First-principles data

| Crystal | Space group | Theory | Remark | ΔE_f [eV per atom] |
|---|---|---|---|---|
| Ag2SnFCl5 | I4mm | LDA | doubtful: it includes the strain energy of another functional's geometry | -0.9 |